First-principles data

compound, symmetry, case, method, remark, result
TaWMo2S8, Pmm2, -, LDA, doubtful: it includes the strain energy of another functional's geometry, formation energy -1.11 eV/atom
ordered Si0.5Ge0.5, "I-4m2, tetragonal", +2% [110] uniaxial strain, r2SCAN, -, lowest optical phonon at the zone centre (negative if imaginary) 91.40 cm⁻¹
ZnCd4Se4Te, "R3m, rhombohedral", -, PBE, -, shear modulus (Hill average) 15.19 GPa; Young's modulus (Hill average) 40.84 GPa; elastic constant C11 66.22 GPa; elastic constant C12 32.85 GPa; elastic constant C13 29.80 GPa; elastic constant C33 77.25 GPa
Al2CuNi3, "P-6m2, hexagonal", -, LDA, -, density of states within about 0.2 eV of the Fermi level 0.448 states/eV per atom